crystal, space group, system, method, result
InPd4Bi3, Imm2, -, r2SCAN, electronic DOS in a window of about ±0.4 eV centered on the Fermi energy 0.472 states/eV per atom; G_Hill 22.63 GPa; aggregate Young's modulus Y (VRH) 63.12 GPa; νH 0.395; polycrystalline longitudinal sound velocity 3.428 km s⁻¹; transverse elastic wave velocity in the polycrystal 1.431 km s⁻¹
A15 Mo₃Ge, -, "Mo-site Li, sublattice concentration 1/24", PBEsol, electronic DOS in a window of about ±0.4 eV centered on the Fermi energy 0.500 states/eV per atom
HfCuAl2, P4/mmm, "Ti substituting for Hf, 1 in 8", r2SCAN, electronic DOS in a window of about ±0.4 eV centered on the Fermi energy 0.361 states/eV per atom
monoclinic intermetallic Sc₅Co₂, C2/c, -, r2SCAN+rVV10, electronic DOS in a window of about ±0.4 eV centered on the Fermi energy 1.060 states/eV per atom
tetragonal gold copper germanide Au₄Cu₄Ge, I4/mmm, "Au-site Cd, sublattice concentration 1/12", HISS, electronic DOS in a window of about ±0.4 eV centered on the Fermi energy 0.217 states/eV per atom
triclinic La₅YP₂S₄, P1, -, PBEsol, electronic DOS in a window of about ±0.4 eV centered on the Fermi energy 0.425 states/eV per atom; enthalpy of mixing ΔH_mix from the C2/m end members Y₃PS₂ and La₃PS₂ 8.130 meV per atom
MgPd4Zn2Ga, P4/mmm, "neutral Pd vacancy, 32-atom cell", vdW-DF-C09, electronic DOS in a window of about ±0.4 eV centered on the Fermi energy 0.328 states/eV per atom
tetragonal intermetallic Pt₃Al, P4/mbm, -, N12, electronic DOS in a window of about ±0.4 eV centered on the Fermi energy 0.557 states/eV per atom